Relaxed structures from a DFT study of the reaction Cl* + H* → HCl(g) (recombinative desorption) at facing atoms of two dimer rows (Ge-Cl and Ge-H) on otherwise clean Ge(001)-2×1

They can include metastable forms and reference structures, such as a clean host or a free molecule. Learned potentials proposed many of the starting structures, and made any amorphous part.

A slab (ClGe112H33), relaxed in r2SCAN+rVV10 with the first 64 atoms held:
146
Lattice="16.001 0 0 0 16.001 0 0 0 25" pbc="T T F"
H 2 0.829 6
H 6 0.829 6
H 10.001 0.829 6
H 14.001 0.829 6
H 2 3.171 6
H 6 3.171 6
H 10.001 3.171 6
H 14.001 3.171 6
H 2 4.829 6
H 6 4.829 6
H 10.001 4.829 6
H 14.001 4.829 6
H 2 7.171 6
H 6 7.171 6
H 10.001 7.171 6
H 14.001 7.171 6
H 2 8.83 6
H 6 8.83 6
H 10.001 8.83 6
H 14.001 8.83 6
H 2 11.172 6
H 6 11.172 6
H 10.001 11.172 6
H 14.001 11.172 6
H 2 12.83 6
H 6 12.83 6
H 10.001 12.83 6
H 14.001 12.83 6
H 2 15.172 6
H 6 15.172 6
H 10.001 15.172 6
H 14.001 15.172 6
Ge 2 2 7
Ge 6 2 7
Ge 10.001 2 7
Ge 14.001 2 7
Ge 2 6 7
Ge 6 6 7
Ge 10.001 6 7
Ge 14.001 6 7
Ge 2 10.001 7
Ge 6 10.001 7
Ge 10.001 10.001 7
Ge 14.001 10.001 7
Ge 2 14.001 7
Ge 6 14.001 7
Ge 10.001 14.001 7
Ge 14.001 14.001 7
Ge 0 2 8.414
Ge 4 2 8.414
Ge 8.001 2 8.414
Ge 12.001 2 8.414
Ge 0 6 8.414
Ge 4 6 8.414
Ge 8.001 6 8.414
Ge 12.001 6 8.414
Ge 0 10.001 8.414
Ge 4 10.001 8.414
Ge 8.001 10.001 8.414
Ge 12.001 10.001 8.414
Ge 0 14.001 8.414
Ge 4 14.001 8.414
Ge 8.001 14.001 8.414
Ge 12.001 14.001 8.414
Ge 4.009 -0.001 9.82
Ge 7.931 0 9.826
Ge 12.019 0 9.832
Ge 15.944 0 9.82
Ge 4.044 3.997 9.82
Ge 7.974 4.004 9.831
Ge 12.073 4.002 9.826
Ge 15.999 3.996 9.818
Ge 3.999 8 9.825
Ge 7.928 8.001 9.823
Ge 12.035 8 9.824
Ge 15.954 8.001 9.822
Ge 4.044 12.003 9.82
Ge 7.974 11.997 9.831
Ge 12.072 11.999 9.826
Ge 15.999 12.005 9.818
Ge 1.971 -0.002 11.144
Ge 9.963 0 11.148
Ge 10.035 3.994 11.14
Ge 9.976 8 11.119
Ge 10.034 12.007 11.141
Ge 2.023 4.011 11.16
Ge 1.967 7.999 11.166
Ge 2.023 11.99 11.16
Ge 5.964 0 11.329
Ge 13.982 0 11.331
Ge 6.007 3.997 11.324
Ge 14.048 3.994 11.321
Ge 5.962 8 11.327
Ge 13.991 8.001 11.33
Ge 6.006 12.003 11.323
Ge 14.047 12.007 11.321
Ge 2 1.995 12.526
Ge 10.006 2.005 12.546
Ge 2.03 5.997 12.549
Ge 10.002 6.015 12.52
Ge 2.029 10.002 12.546
Ge 10.003 9.985 12.521
Ge 2 14.004 12.53
Ge 10.006 13.997 12.547
Ge 5.973 2.001 12.79
Ge 14.035 2 12.791
Ge 5.903 5.994 12.78
Ge 14.073 5.991 12.779
Ge 5.902 10.006 12.781
Ge 14.073 10.011 12.781
Ge 5.974 14 12.788
Ge 14.034 14.002 12.79
Ge 8.025 5.973 14.049
Ge 8.025 10.023 14.049
Ge 8.065 1.848 14.125
Ge 0.112 1.876 14.141
Ge 3.897 2.138 14.137
Ge 11.94 2.118 14.12
Ge 11.964 5.828 14.075
Ge 11.964 10.18 14.077
Ge 3.9 13.864 14.139
Ge 11.941 13.889 14.12
Ge 0.11 14.125 14.143
Ge 8.065 14.149 14.125
Ge 3.853 5.953 14.167
Ge 0.13 6.161 14.154
Ge 0.131 9.842 14.152
Ge 3.851 10.05 14.166
Ge 3.013 0.001 14.919
Ge 11.024 0.003 14.917
Ge 9.02 3.932 14.939
Ge 1.017 4.017 14.901
Ge 11.286 8.003 14.902
Ge 1.017 11.986 14.902
Ge 9.02 12.065 14.938
Ge 8.798 7.998 15.203
Ge 3.205 8.001 15.366
Ge 3.391 4.024 15.728
Ge 11.42 3.997 15.734
Ge 3.391 11.978 15.728
Ge 11.419 12.01 15.733
Ge 8.629 15.999 15.743
Ge 0.624 0.001 15.754
Ge 0.654 8.001 15.806
H 3.913 8.003 16.739
Cl 8.34 8 17.339

A slab (ClGe112H33), relaxed in r2SCAN+rVV10 with the first 64 atoms held:
146
Lattice="16.001 0 0 0 16.001 0 0 0 25" pbc="T T F"
H 2 0.829 6
H 6 0.829 6
H 10.001 0.829 6
H 14.001 0.829 6
H 2 3.171 6
H 6 3.171 6
H 10.001 3.171 6
H 14.001 3.171 6
H 2 4.829 6
H 6 4.829 6
H 10.001 4.829 6
H 14.001 4.829 6
H 2 7.171 6
H 6 7.171 6
H 10.001 7.171 6
H 14.001 7.171 6
H 2 8.83 6
H 6 8.83 6
H 10.001 8.83 6
H 14.001 8.83 6
H 2 11.172 6
H 6 11.172 6
H 10.001 11.172 6
H 14.001 11.172 6
H 2 12.83 6
H 6 12.83 6
H 10.001 12.83 6
H 14.001 12.83 6
H 2 15.172 6
H 6 15.172 6
H 10.001 15.172 6
H 14.001 15.172 6
Ge 2 2 7
Ge 6 2 7
Ge 10.001 2 7
Ge 14.001 2 7
Ge 2 6 7
Ge 6 6 7
Ge 10.001 6 7
Ge 14.001 6 7
Ge 2 10.001 7
Ge 6 10.001 7
Ge 10.001 10.001 7
Ge 14.001 10.001 7
Ge 2 14.001 7
Ge 6 14.001 7
Ge 10.001 14.001 7
Ge 14.001 14.001 7
Ge 0 2 8.414
Ge 4 2 8.414
Ge 8.001 2 8.414
Ge 12.001 2 8.414
Ge 0 6 8.414
Ge 4 6 8.414
Ge 8.001 6 8.414
Ge 12.001 6 8.414
Ge 0 10.001 8.414
Ge 4 10.001 8.414
Ge 8.001 10.001 8.414
Ge 12.001 10.001 8.414
Ge 0 14.001 8.414
Ge 4 14.001 8.414
Ge 8.001 14.001 8.414
Ge 12.001 14.001 8.414
Ge 4.069 0 9.825
Ge 7.991 0 9.821
Ge 12.059 0 9.821
Ge 15.983 0 9.831
Ge 4.022 4.002 9.829
Ge 7.953 3.998 9.822
Ge 12.005 3.996 9.818
Ge 15.93 4.002 9.827
Ge 4.07 8 9.822
Ge 7.997 8.001 9.825
Ge 12.049 8 9.823
Ge 15.969 8.001 9.824
Ge 4.022 11.999 9.828
Ge 7.953 12.003 9.822
Ge 12.005 12.005 9.818
Ge 15.93 12 9.826
Ge 2.037 0.002 11.146
Ge 10.031 0 11.145
Ge 1.965 3.999 11.142
Ge 2.026 8.003 11.122
Ge 1.965 12.005 11.141
Ge 9.978 4.008 11.156
Ge 10.031 8 11.162
Ge 9.979 11.99 11.155
Ge 6.035 0 11.329
Ge 14.021 0 11.333
Ge 5.987 3.999 11.323
Ge 13.956 3.997 11.323
Ge 6.035 8 11.328
Ge 14.013 8 11.331
Ge 5.986 12.002 11.324
Ge 13.956 12.003 11.323
Ge 1.994 2.005 12.542
Ge 10 1.997 12.531
Ge 1.998 6.016 12.523
Ge 9.976 5.996 12.542
Ge 1.998 9.99 12.522
Ge 9.975 10.003 12.544
Ge 1.994 14 12.54
Ge 10 14.002 12.526
Ge 6.023 2.001 12.787
Ge 13.97 2.001 12.791
Ge 6.076 5.995 12.783
Ge 13.937 5.992 12.786
Ge 6.075 10.006 12.781
Ge 13.936 10.008 12.783
Ge 6.024 14 12.789
Ge 13.97 13.999 12.792
Ge 3.931 1.856 14.121
Ge 11.892 1.879 14.143
Ge 0.065 2.114 14.12
Ge 8.098 2.14 14.139
Ge 0.043 5.827 14.09
Ge 8.136 5.924 14.146
Ge 3.96 6.008 14.062
Ge 3.96 9.996 14.062
Ge 8.134 10.077 14.147
Ge 0.044 10.162 14.086
Ge 0.065 13.877 14.12
Ge 8.101 13.862 14.136
Ge 3.93 14.148 14.12
Ge 11.89 14.124 14.14
Ge 11.872 6.159 14.154
Ge 11.872 9.842 14.155
Ge 8.986 0.001 14.915
Ge 2.985 3.946 14.933
Ge 10.98 4.016 14.906
Ge 0.762 7.995 14.912
Ge 10.98 11.986 14.904
Ge 2.984 12.057 14.932
Ge 0.978 15.996 14.913
Ge 3.235 8.002 15.286
Ge 8.827 8 15.291
Ge 3.374 0.001 15.74
Ge 11.374 0 15.75
Ge 0.59 3.989 15.736
Ge 8.603 4.022 15.739
Ge 0.588 12.001 15.735
Ge 8.603 11.98 15.738
Ge 11.366 8.001 15.82
H 3.591 8.002 16.778
Cl 7.782 7.999 17.244

A slab (ClGe112H35), relaxed in r2SCAN+rVV10 with the first 64 atoms held:
148
Lattice="16.001 0 0 0 16.001 0 0 0 25" pbc="T T F"
H 2 0.829 6
H 6 0.829 6
H 10.001 0.829 6
H 14.001 0.829 6
H 2 3.171 6
H 6 3.171 6
H 10.001 3.171 6
H 14.001 3.171 6
H 2 4.829 6
H 6 4.829 6
H 10.001 4.829 6
H 14.001 4.829 6
H 2 7.171 6
H 6 7.171 6
H 10.001 7.171 6
H 14.001 7.171 6
H 2 8.83 6
H 6 8.83 6
H 10.001 8.83 6
H 14.001 8.83 6
H 2 11.172 6
H 6 11.172 6
H 10.001 11.172 6
H 14.001 11.172 6
H 2 12.83 6
H 6 12.83 6
H 10.001 12.83 6
H 14.001 12.83 6
H 2 15.172 6
H 6 15.172 6
H 10.001 15.172 6
H 14.001 15.172 6
Ge 2 2 7
Ge 6 2 7
Ge 10.001 2 7
Ge 14.001 2 7
Ge 2 6 7
Ge 6 6 7
Ge 10.001 6 7
Ge 14.001 6 7
Ge 2 10.001 7
Ge 6 10.001 7
Ge 10.001 10.001 7
Ge 14.001 10.001 7
Ge 2 14.001 7
Ge 6 14.001 7
Ge 10.001 14.001 7
Ge 14.001 14.001 7
Ge 0 2 8.414
Ge 4 2 8.414
Ge 8.001 2 8.414
Ge 12.001 2 8.414
Ge 0 6 8.414
Ge 4 6 8.414
Ge 8.001 6 8.414
Ge 12.001 6 8.414
Ge 0 10.001 8.414
Ge 4 10.001 8.414
Ge 8.001 10.001 8.414
Ge 12.001 10.001 8.414
Ge 0 14.001 8.414
Ge 4 14.001 8.414
Ge 8.001 14.001 8.414
Ge 12.001 14.001 8.414
Ge 4.063 0 9.825
Ge 7.989 0 9.829
Ge 12.062 0 9.825
Ge 15.988 0 9.83
Ge 4.017 3.997 9.82
Ge 7.946 3.999 9.823
Ge 12.019 3.997 9.822
Ge 15.946 3.998 9.822
Ge 4.051 8 9.823
Ge 7.981 8.001 9.823
Ge 12.051 8 9.825
Ge 15.98 8.001 9.823
Ge 4.017 12.004 9.82
Ge 7.946 12.003 9.823
Ge 12.02 12.003 9.821
Ge 15.946 12.004 9.822
Ge 1.977 4.002 11.142
Ge 9.979 4.001 11.144
Ge 2.02 8.001 11.145
Ge 10.02 8 11.148
Ge 1.977 11.999 11.141
Ge 9.98 11.997 11.143
Ge 2.036 0.002 11.152
Ge 10.035 -0.001 11.155
Ge 6.028 0 11.334
Ge 14.026 0 11.335
Ge 5.973 3.997 11.321
Ge 13.977 4 11.325
Ge 6.019 8.001 11.324
Ge 14.017 8.001 11.328
Ge 5.973 12.005 11.322
Ge 13.977 12.002 11.325
Ge 1.992 2.006 12.539
Ge 9.992 2.004 12.543
Ge 1.961 5.994 12.513
Ge 9.963 5.993 12.52
Ge 1.96 10.008 12.514
Ge 9.963 10.006 12.521
Ge 1.993 13.997 12.536
Ge 9.993 13.993 12.539
Ge 5.996 2.003 12.792
Ge 13.995 2.004 12.793
Ge 6.019 5.994 12.779
Ge 14.03 5.995 12.787
Ge 6.019 10.008 12.779
Ge 14.029 10.007 12.786
Ge 5.997 13.998 12.794
Ge 13.995 13.998 12.794
Ge 3.91 1.861 14.136
Ge 11.909 1.863 14.14
Ge 0.077 2.13 14.134
Ge 8.077 2.134 14.141
Ge 0.119 5.908 14.124
Ge 8.104 5.875 14.119
Ge 3.901 6.029 14.064
Ge 11.909 6.022 14.07
Ge 3.901 9.973 14.064
Ge 11.909 9.981 14.07
Ge 0.117 10.091 14.124
Ge 8.103 10.128 14.12
Ge 0.079 13.869 14.133
Ge 8.082 13.868 14.138
Ge 3.909 14.14 14.134
Ge 11.908 14.141 14.137
Ge 0.98 -0.001 14.914
Ge 8.979 0.002 14.918
Ge 2.954 3.957 14.936
Ge 10.949 3.955 14.945
Ge 2.954 12.045 14.937
Ge 10.95 12.048 14.947
Ge 8.674 8.001 15.228
Ge 0.673 8 15.292
Ge 3.167 8.001 15.332
Ge 11.179 8.002 15.328
Ge 3.371 0 15.746
Ge 0.571 4.017 15.738
Ge 0.57 11.984 15.738
Ge 11.37 0.001 15.75
Ge 8.567 4.012 15.763
Ge 8.566 11.992 15.764
H 3.759 8.001 16.749
H 0.206 7.999 16.76
H 11.712 8.002 16.769
Cl 7.967 7.999 17.307

A slab (ClGe112H33), relaxed in r2SCAN+rVV10 with the first 64 atoms held:
146
Lattice="16.001 0 0 0 16.001 0 0 0 25" pbc="T T F"
H 2 0.829 6
H 6 0.829 6
H 10.001 0.829 6
H 14.001 0.829 6
H 2 3.171 6
H 6 3.171 6
H 10.001 3.171 6
H 14.001 3.171 6
H 2 4.829 6
H 6 4.829 6
H 10.001 4.829 6
H 14.001 4.829 6
H 2 7.171 6
H 6 7.171 6
H 10.001 7.171 6
H 14.001 7.171 6
H 2 8.83 6
H 6 8.83 6
H 10.001 8.83 6
H 14.001 8.83 6
H 2 11.172 6
H 6 11.172 6
H 10.001 11.172 6
H 14.001 11.172 6
H 2 12.83 6
H 6 12.83 6
H 10.001 12.83 6
H 14.001 12.83 6
H 2 15.172 6
H 6 15.172 6
H 10.001 15.172 6
H 14.001 15.172 6
Ge 2 2 7
Ge 6 2 7
Ge 10.001 2 7
Ge 14.001 2 7
Ge 2 6 7
Ge 6 6 7
Ge 10.001 6 7
Ge 14.001 6 7
Ge 2 10.001 7
Ge 6 10.001 7
Ge 10.001 10.001 7
Ge 14.001 10.001 7
Ge 2 14.001 7
Ge 6 14.001 7
Ge 10.001 14.001 7
Ge 14.001 14.001 7
Ge 0 2 8.414
Ge 4 2 8.414
Ge 8.001 2 8.414
Ge 12.001 2 8.414
Ge 0 6 8.414
Ge 4 6 8.414
Ge 8.001 6 8.414
Ge 12.001 6 8.414
Ge 0 10.001 8.414
Ge 4 10.001 8.414
Ge 8.001 10.001 8.414
Ge 12.001 10.001 8.414
Ge 0 14.001 8.414
Ge 4 14.001 8.414
Ge 8.001 14.001 8.414
Ge 12.001 14.001 8.414
Ge 4.063 0 9.824
Ge 7.987 0 9.829
Ge 12.063 0 9.824
Ge 15.989 0 9.827
Ge 4.014 3.997 9.82
Ge 7.945 4 9.823
Ge 12.017 3.998 9.822
Ge 15.948 3.999 9.824
Ge 4.049 8 9.825
Ge 7.978 8.001 9.824
Ge 12.052 8 9.826
Ge 15.981 8.001 9.823
Ge 4.015 12.004 9.82
Ge 7.946 12.002 9.823
Ge 12.018 12.002 9.822
Ge 15.948 12.003 9.824
Ge 2.034 0.001 11.148
Ge 9.98 4.001 11.148
Ge 2.018 8.002 11.15
Ge 10.02 7.999 11.148
Ge 1.977 12 11.15
Ge 9.98 11.996 11.146
Ge 10.034 -0.001 11.151
Ge 1.976 4.003 11.15
Ge 6.027 0 11.333
Ge 14.027 0.001 11.33
Ge 5.971 3.994 11.318
Ge 13.976 3.996 11.322
Ge 6.016 8.001 11.328
Ge 14.02 8.001 11.328
Ge 5.971 12.008 11.318
Ge 13.976 12.006 11.322
Ge 1.994 2.002 12.537
Ge 9.994 2.001 12.541
Ge 1.968 6.002 12.527
Ge 9.952 6.001 12.528
Ge 1.969 10.001 12.529
Ge 9.951 9.998 12.529
Ge 1.994 14.001 12.535
Ge 9.994 13.996 12.537
Ge 5.995 2.002 12.792
Ge 13.995 2.001 12.79
Ge 6.013 5.988 12.777
Ge 14.03 5.995 12.784
Ge 6.013 10.014 12.776
Ge 14.028 10.008 12.782
Ge 5.995 13.999 12.793
Ge 13.995 14.001 12.791
Ge 3.909 1.857 14.135
Ge 11.911 1.862 14.135
Ge 0.078 2.126 14.129
Ge 8.077 2.134 14.136
Ge 0.107 5.905 14.129
Ge 8.09 5.869 14.121
Ge 3.909 6.027 14.079
Ge 11.919 6.035 14.075
Ge 3.91 9.974 14.081
Ge 11.917 9.971 14.074
Ge 0.105 10.096 14.129
Ge 8.089 10.134 14.121
Ge 0.079 13.875 14.128
Ge 8.081 13.869 14.133
Ge 3.907 14.143 14.134
Ge 11.909 14.144 14.134
Ge 0.98 0 14.916
Ge 8.979 0.002 14.914
Ge 2.953 3.952 14.931
Ge 10.96 3.96 14.932
Ge 2.953 12.048 14.933
Ge 10.958 12.047 14.931
Ge 8.646 8.001 15.222
Ge 0.653 8.001 15.314
Ge 3.158 8 15.339
Ge 11.18 8.003 15.363
Ge 11.369 0.002 15.746
Ge 0.571 4.008 15.732
Ge 0.57 11.992 15.733
Ge 3.37 -0.001 15.751
Ge 8.575 4.008 15.758
Ge 8.574 11.996 15.758
H 3.762 8 16.751
Cl 7.893 7.998 17.285
